1. calcium selenide CaSe<sub>2</sub> (Pnnm): HSE06 calculated E<sub>g</sub> 2.57 eV
2. tetragonal MoB, +2% uniaxial strain parallel to [001]: HSEsol calculated E<sub>g</sub> 0.00 eV; vs observed: unstrained MoB (α, I41/amd): band gap 0 eV (metallic, no gap)